| crystal | space group | system | method | result |
|---|---|---|---|---|
| Sc₂HfO₅ (scandium hafnium oxide) | P-1 | - | r2SCAN meta-GGA | static dielectric constant 20.1 |
| TlScO3 | R3c | - | r2SCAN meta-GGA | V/N 12.9 Å³ per atom |
| Hf6N2Po | C2221 | - | GGA-PBEsol | E_form -0.94 eV atom⁻¹ |
| Ta₂₉AsN₅₀ | Amm2 | - | r2SCAN meta-GGA | ρ 9.80 g/cm³; signed distance to the hull of all other phases (positive above) 36 meV/atom; atomization energy per atom 7.11 eV atom⁻¹ |
| BiSbO₂S | P2₁/m | O vacancy | the study of a defect in HSE06 (with r2SCAN+rVV10's lattice and size correction) | donor level below the CBM (HSE06) 0.54 eV; depth of the deepest anion vacancy level from the nearest band edge (HSE06) 0.54 eV |
| alpha-NaFeO2-type SrHfN₂ | R-3m | - | the study of doping limits (r2SCAN, against HSE06's band edges) | VBM-referenced Fermi energy at the hole-doping limit 0.50 eV; n-type doping limit below the conduction band minimum -1.05 eV |
| La2RuCu2 | Cmcm | (010) surface | r2SCAN meta-GGA | work function Φ 2.23 eV |
| intermetallic CoNiZnGa₅ | Pmn2₁ | - | r2SCAN+rVV10 | ρ 7.34 g/cm³; signed distance to the hull of all other phases (positive above) 33 meV/atom; atomization energy per atom 3.55 eV atom⁻¹; density of states at the Fermi level 0.20 per eV per atom |
| Cs₂LiAlAs₂ (cesium lithium aluminum arsenide) | Ibam | - | HSE06+D3 | V/N 26.7 Å³ per atom |
| MgHf₃N (magnesium hafnium nitride) | P-3m1 | (0001) face | r2SCAN meta-GGA | work function Φ 4.10 eV |
| CsGdO₂ (cesium gadolinium oxide) | R-3m | - | HSE06 hybrid DFT | V/N 19.1 Å³ per atom |
| ordered Na₀.₇₅Li₀.₂₅BeSb | P-3m1 | - | HSE06+D3 | V/N 19.6 Å³ per atom |